First-principles data

At the PBEsol level, PbSn₄S₅ (space group I4/mmm) (uniaxial strain ∥ [110]: +2%, transverse dimensions constant) shows an average nearest-neighbor distance ⟨dNN⟩ of 2.841 angstrom, a shortest S–neighbor distance in the first coordination shell of 2.822 angstrom and a distance from sulfur to the furthest atom in its first coordination sphere of 2.956 angstrom.

According to PBEsol, rock-salt scandium nitride ((001) biaxial strain, ε∥ = -3%, ε⊥ = 0) has an average nearest-neighbor distance ⟨dNN⟩ of 2.169 angstrom, a shortest Sc–neighbor distance in the first coordination shell of 2.169 angstrom and a distance from scandium to the furthest atom in its first coordination sphere of 2.236 angstrom.